Compound & Space group & Case & Functional & Remark & Surface energy [J m-2] \\
\hline
Pd5Au & C2/m & (100) surface, 11.3 Å film & EAM (force field) & - & 1.40 \\
orthorhombic TlCuHfS$_3$ & Cmcm & (110) surface plane, 10.6 Å thick & LDA & doubtful: it includes the strain energy of another functional's geometry & 0.74 \\
tetragonal Y$_2$ScGe$_2$ & P4/mbm & (100) surface plane, 3.6 Å thick & HSE & doubtful: it includes the strain energy of another functional's geometry & 1.61 \\
monoclinic In$_3$Al$_2$P$_5$ & C2/m & (100) surface plane, 16.2 Å thick & PET-MAD-S 1.6 (machine-learned potential) & - & 0.87 \\